direct dissociation of CN* to adsorbed C and adsorbed N over Ir(100)
functional: rev-vdW-DF2
remark: not checked against measurements
reaction energy for separately adsorbed reactants and products: -0.03 eV